* ordered Sn0.25Si0.75C (space group Cm): r²SCAN E_form 0.75 eV per atom
* AgTcO4 (space group I41/a): HSE06 theoretical direct band gap 2.338 eV